Computed values

HSE06 gives Pd₂RbCs₃Te₄ (space group C2) (remark: doubtful: it includes the strain energy of another functional's geometry) an E_mix (ref. Cs₂PdTe₂ and Rb₂PdTe₂, both Immm) of 2.578 meV atom⁻¹.